According to r2SCAN, an O atom (bonded to 1 In, 1 Ga and 2 Zn; 3.94 Å from the defect) at interstitial H (charge -1; as H on metal; nearest metals Zn at 1.6 Å, Zn at 1.7 Å, Ga at 2.7 Å, Zn at 3.1 Å and In at 3.1 Å) in low-density amorphous structure of InGaZnO4 at 5.24 grams per cubic centimetre (remark: not checked against measurements; a learned potential made the glass; usually not the lowest form at this charge; without the cell's charged background, about 0.2 eV higher per unit of positive charge; with the core hole its sign may differ) has an initial-state O 1s binding-energy shift (relative to its element's mean in the defect-free film) of -0.44 eV and an initial-state O 1s binding-energy shift (relative to the same atom without the defect) of -0.17 eV.

At the PBEsol on HSE06 geometries level, substitutional Al on the Si site in low quartz (silicon dioxide) (charge +1, spin 1, about C2 symmetry, nucleus: O with 1 Si at 1.60 Å and 1 Al at 1.67 Å, 2.79 Å from the atom with the most spin, mean of 2 alike) (remark: HSE06, which gave the structure, may spread the hole too far) shows an isotropic ¹⁷O hyperfine coupling a of -3.56 MHz, an axial ¹⁷O hyperfine coupling b (A∥ = a + 2b) of -6.43 MHz, a quadrupole coupling eQVzz/h of ¹⁷O of -2.41 MHz and a net spin on the atom (in its Voronoi cell) of 0.164 electrons.